At the PBE level, MnNbF$_6$ (space group Fm$\bar{3}$m) shows a ΔH$_f$ of -2.75 eV atom⁻¹. According to r2SCAN, CsBa$_2$Ta$_3$O$_{10}$ (space group P4/mmm) has an average volume per atom of 15.6 Å3/atom.